DFT results

breakup of surface-bound RuCl2(CO)3 into adsorbed RuCl2(CO)2 and CO fragments on the (0001) face of ruthenium already carrying 7.9 NH per square nanometer, simulation cell of 1.02 nm² in the surface plane / harmonic transition-state theory on RPBE//rev-vdW-DF2 (remark: the layer rearranges into a higher form than its reference, and a lower one may exist; the barrier may be too high, as the path starts above the reactants' lowest state; may be too fast, as any rise to the separated fragments isn't counted) / 200 °C forward rate constant, log10(k/s⁻¹): 7.8 / 300 °C forward rate constant, log10(k/s⁻¹): 8.7 / 400 °C forward rate constant, log10(k/s⁻¹): 9.3
reaction H2O2* → 2 OH* on Rh(111) precovered with 1.9 (MeCp) per nm², simulation cell of 1.57 nm² in the surface plane / harmonic transition-state theory on optB88-vdW//rev-vdW-DF2 (remark: the same calculation in rev-vdW-DF2 missed its lab check on clean surfaces' barriers) / 200 °C forward rate constant, log10(k/s⁻¹): 13.0 / 300 °C forward rate constant, log10(k/s⁻¹): 13.0 / 400 °C forward rate constant, log10(k/s⁻¹): 13.1 / log10 of the reverse rate constant in s⁻¹ at 300 °C, per site at unit coverages: -10.8
reaction Ir(EtCp)* → Ir(cyclo[C(CH2CH2)CHCHCHCH])* + H* on Ir(100) / harmonic transition-state theory on optB88-vdW//rev-vdW-DF2 (remark: the same calculation in rev-vdW-DF2 missed its lab check on barriers) / 200 °C forward rate constant, log10(k/s⁻¹): 5.7 / 300 °C forward rate constant, log10(k/s⁻¹): 6.8 / 400 °C forward rate constant, log10(k/s⁻¹): 7.5
the reaction N2H4* + F* → NH2NH* + HF* on Mo(321) precovered with 10.8 F per nm², 1.11 nm² cell / harmonic transition-state theory on r²SCAN+rVV10//rev-vdW-DF2 (remark: the same calculation in rev-vdW-DF2 missed its lab check on clean surfaces' barriers; the layer rearranges into a higher form than its reference, and a lower one may exist) / 200 °C forward rate constant per site at unit coverages, log10(k/s⁻¹): 3.1 / 300 °C forward rate constant per site at unit coverages, log10(k/s⁻¹): 4.7 / 400 °C forward rate constant per site at unit coverages, log10(k/s⁻¹): 5.9